[PBEsol] Ga₃In₃SeS₂Te₃, two-dimensional (2D) nanosheet (remark: doubtful: the cell and its end members may not have kept one structure): E_mix (reference: InGaSeTe and InGaSTe sheets of the same type) = -1.753 meV atom⁻¹
[PBE+rVV10L] AlGa₂As₃ [Imm2], (010) surface, 12.1 Å slab: ionization potential = 5.10 eV
[r2SCAN+D3(BJ)] GaIn₂Se₃ [P1], two-dimensional (2D) nanosheet, 2-layer stack: mean NN distance = 2.512 Å, thickness t measured between outermost atomic centres = 13.47 Å, average layer-to-layer distance = 8.329 Å
[HSE06@PBE] ordered In₀.₅Ga₀.₅S₀.₂₅Se₀.₇₅ [P3m1]: calculated maximum bandgap in the neighbourhood of the Fermi energy = 1.234 eV, calculated gap between the highest occupied and lowest unoccupied levels = 1.234 eV
[PBE] Sn₂CuCo [P3̄m1], (112̄0) surface, 8.0 Å slab: E_vac − EF = 4.39 eV
[PBE] InAl3N4 [P3m1], (11-20) surface, 8.0 Å film: electron affinity = 3.89 eV
[LDA] ordered InAs₀.₈Sb₀.₂ [R3m], (112̄0) surface, 8.7 Å slab: electron affinity = 4.18 eV
[SevenNet-0 (machine-learned potential)] Al₄BSb₂As₃ [Imm2]: bulk elastic modulus = 71 GPa